At the PBEsol level, monoclinic Sn4BiAs2 (C2/m, #12) shows a density of states within about 0.4 eV of the Fermi level of 0.406 states/eV per atom.